First-principles data

1. methylated amorphous SiO2 (a model of SiOCH), with 2.8 Si-CH3 and 1.4 OH per nm², 1,2-ethanedithiol adsorbed, 1.45 nm² cell: transition-state theory on r²SCAN+rVV10 (remark: not checked against measurements; one patch of a glass that a learned potential made; the slab may have a lower form) Ea(molecular desorption, 250 °C) in the Arrhenius rate law 0.68 eV, lg(A/s⁻¹) for desorption of the undissociated molecule, T = 250 °C 16.3, log10 k_des (k_des in s⁻¹) for desorption of the intact molecule at 150 °C 8.2, log10 k_des (k_des in s⁻¹) for desorption of the intact molecule at 250 °C 9.8, log10 k_des (k_des in s⁻¹) for desorption of the intact molecule at 350 °C 10.8, log10 k_des (k_des in s⁻¹) for desorption of the intact molecule at 450 °C 11.5